According to r²SCAN+D4, substitutional As on the Te site (As<sub>Te</sub>) in a sheet of copper telluride (CuTe) (sublattice concentration 1/16) has a density of states within about 0.4 eV of the Fermi energy of 0.350 states/eV per atom. At the r²SCAN+D3(BJ) level, a neutral Na-on-Au antisite defect (Na<sub>Au</sub>) in cubic Laves phase Au<sub>2</sub>Na (24-atom supercell) shows a density of states within about 0.4 eV of the Fermi energy of 0.248 states/eV per atom. According to rVV10, the (1 1 0) surface of rutile (O<sub>2</sub>Ti) (t<sub>film</sub> = 6.4 Å) has a calculated band gap of 2.45 eV. Measurements on bulk O2Ti (rutile, P42/mnm) find a band gap of 3.06 eV (298 K, stated as direct). According to MACE-MPA-0 (machine-learned potential), tungsten molybdenum silicide (W<sub>3</sub>Mo<sub>2</sub>Si<sub>10</sub>) (No. 69) has a bulk modulus B of 283 GPa. At the HSE06@PBE level, AsSbSeTe<sub>2</sub> (No. 160) (remark: doubtful: the step to a band edge, which was taken from another method's bands, may not hold here) shows a calculated lowest direct bandgap of 0.279 eV. According to GGA-PBEsol, the (11-20) surface of CoAgCu (P3m1) (4.0 Å film) (remark: not the ground state) has an E<sub>vac</sub> − E<sub>F</sub> of 4.49 eV. According to GGA-PBE, the (11-20) surface of intermetallic AuCuSnBi (No. 156) (t<sub>film</sub> = 6.7 Å) has a surface energy of 0.56 J/m^2. At the r²SCAN level, CdO<sub>7</sub>Si<sub>2</sub>Sn (No. 5) shows a conduction-band effective mass of 0.37 m₀. According to GGA-PBEsol, the (0 1 0) surface of intermetallic In<sub>2</sub>Sn (No. 12) (t<sub>film</sub> = 5.0 Å) has a calculated band gap of 0.00 eV. At the PET-OMat-S (machine-learned potential) level, AlGa<sub>3</sub>H<sub>4</sub>Si<sub>4</sub>Sr<sub>4</sub> (No. 156) shows a Debye temperature Θ<sub>D</sub> from the average sound velocity of 408.7 K. At the GGA-PBE level, Ni2P (P31m) shows a density of states within about 0.4 eV of the Fermi energy of 0.557 states/eV per atom. At the rev-vdW-DF2 level, niobium tungsten sulfide (NbW<sub>3</sub>S<sub>8</sub>) (No. 6) shows a density of states within about 0.4 eV of the Fermi energy of 0.391 states/eV per atom.